{"compound": "Y₄Ir₂AgAuC₂", "space_group": "#139", "method": "PBEsol", "formation enthalpy [eV atom⁻¹]": -0.63}
{"compound": "Cd₃MgS₂Te₂", "space_group": "#160", "method": "PBEsol", "remark": "doubtful: two programs disagree under PBEsol", "lattice thermal conductivity κL along c at 300 K [W/(m·K)]": 1.901}
{"compound": "lutetium nickel borocarbide", "space_group": "#139", "system": "+1.5% uniaxial strain along [001]", "method": "PET-MAD-S 1.6 (machine-learned potential)", "E_strained − E_unstrained [meV/atom]": 1.626, "σ_uniaxial (tensile > 0) [GPa]": 3.441}
{"compound": "Mg2CdSc6In3", "space_group": "C2/m", "system": "-1.2% biaxial strain in the (100) plane", "method": "PBEsol", "V/N [Å3/atom]": 21.4}
{"compound": "MgZrIrNi intermetallic", "space_group": "#216", "method": "PBEsol+DMFT", "largest local d moment surviving at long times in the paramagnet [μ_B]": 0.104, "instantaneous d-shell moment (maximum over sites) [μ_B]": 0.995, "ratio of the quasiparticle effective mass to the band mass": 1.175}
{"compound": "HfZrPt2Ga4", "space_group": "Amm2", "method": "PBEsol", "bulk modulus [GPa]": 160}
{"compound": "AgZnAsO4", "space_group": "I-4", "system": "-0.75% biaxial strain in the (001) plane", "method": "r2SCAN", "V/N [Å3/atom]": 14.6}
{"compound": "BaAu2SnS2Se2", "space_group": "C2", "method": "r2SCAN", "hole effective mass (harmonic mean over directions) [m_e]": 0.596, "polycrystalline shear modulus in the Voigt-Reuss-Hill approximation [GPa]": 10.29, "VRH-averaged elastic modulus E [GPa]": 27.58, "VRH Poisson's ratio": 0.341, "longitudinal sound speed in the polycrystalline material [km/s]": 2.580}
{"compound": "TaRuIrCo intermetallic", "space_group": "#47", "method": "HISS+SOC", "average DOS within approximately ±0.2 eV of the Fermi level [states/eV per atom]": 0.370, "average vF [10⁵ m/s]": 6.689}
{"compound": "BaSr₂CaTe₄ (barium strontium calcium telluride)", "space_group": "#10", "method": "r2SCAN", "minimum optical phonon frequency ω_min at the Γ point (imaginary modes negative) [cm-1]": 48.60, "average lattice thermal conductivity at 300 K [W/(m·K)]": 3.867, "isotopically pure lattice thermal conductivity κ_pure at 300 K, averaged over x, y and z [W/(m·K)]": 3.917}
{"compound": "Sc2O2S", "space_group": "P-3m1", "method": "LDA", "calculated min. direct gap [eV]": 2.757}
{"compound": "NaLiS (sodium lithium sulfide)", "space_group": "#129", "method": "PBEsol", "formation enthalpy [eV atom⁻¹]": -1.24}
{"compound": "NbZr₂TiN₂ (niobium zirconium titanium nitride)", "space_group": "#38", "method": "r2SCAN", "density [g/cm3]": 6.703, "mean nearest-neighbour distance [Å]": 2.151, "lattice parameter a [Å]": 3.185, "unit cell dimension b [Å]": 7.674, "lattice parameter c [Å]": 7.121, "average of the 3 shortest interatomic distances from the Nb site [Å]": 2.192}
{"compound": "tungsten oxytribromide", "space_group": "#12", "system": "+2% uniaxial strain along [100]", "method": "OFR2", "average DOS within approximately ±0.2 eV of the Fermi level [states/eV per atom]": 0.942}
{"compound": "Ti₂SnO₆ (titanium tin oxide)", "space_group": "#162", "method": "revTPSS", "V/N [Å3/atom]": 11.0}
{"compound": "Ca₂PtGaO₆ (calcium platinum gallium oxide)", "space_group": "#148", "system": "at 12 GPa", "method": "rSCAN", "average DOS within approximately ±0.2 eV of the Fermi level [states/eV per atom]": 0.492}
{"compound": "Hg₆ZnS₂Se₅", "space_group": "#160", "system": "+1.12% shear strain between [0001] and [1-100]", "method": "PBEsol", "remark": "without LO-TO splitting", "highest-frequency Γ mode without LO–TO splitting [cm-1]": 259}
{"compound": "LiTlZrF₆ (lithium thallium zirconium fluoride)", "space_group": "#149", "system": "+1.5% biaxial strain in the (0001) plane", "method": "PBEsol", "remark": "without LO-TO splitting", "highest-frequency Γ mode without LO–TO splitting [cm-1]": 563}
{"compound": "ordered AlAs₀.₈Sb₀.₂", "space_group": "#82", "system": "-0.8% uniaxial strain along [001]", "method": "GFN1-xTB (tight binding)", "E_strained − E_unstrained [meV/atom]": 0.190, "σ_uniaxial (tensile > 0) [GPa]": -0.338}
{"compound": "barium hexafluorosilicate", "space_group": "#166", "system": "+3% uniaxial strain along [0001]", "method": "PET-MAD-S 1.6 (machine-learned potential)", "E_strained − E_unstrained [meV/atom]": 3.936, "σ_uniaxial (tensile > 0) [GPa]": 3.071}
{"compound": "L12 TaCo₃", "system": "+2.4% biaxial strain in the (111) plane, other dimensions held", "method": "r2SCAN", "remark": "without LO-TO splitting", "highest-frequency Γ mode without LO–TO splitting [cm-1]": 260}
{"compound": "Co₃Nb₂O₈ (cobalt niobium oxide)", "space_group": "#2", "method": "HSE12s", "calculated Eg [eV]": 4.58}
{"compound": "Mg₄Pt₂SnGe (magnesium platinum tin germanide)", "space_group": "#187", "method": "PBEsol", "V/N [Å3/atom]": 18.5}
{"compound": "CdZn₃SeTe₃", "space_group": "#38", "system": "-0.5% biaxial strain in the (010) plane", "method": "r2SCAN", "minimum optical phonon frequency ω_min at the Γ point (imaginary modes negative) [cm-1]": 39.40, "mean clamped-ion dielectric constant": 7.490, "n∞ (orientational average)": 2.737}